- ferroelectric orthorhombic HfO2, complex formed by Mg substituting for Hf and Sc substituting for Hf, 0 charge state, S = 1/2, symmetry close to C1: DD-PBE0 on HSE06 geometries (remark: a lower, rearranged state exists; the electron may be partly the host's own) combined contribution of all hafnium atoms to the net spin magnetisation -0.03 electrons, combined contribution of all magnesium atoms to the net spin magnetisation 0.00 electrons, combined contribution of all oxygen atoms to the net spin magnetisation 1.03 electrons, combined contribution of all scandium atoms to the net spin magnetisation 0.00 electrons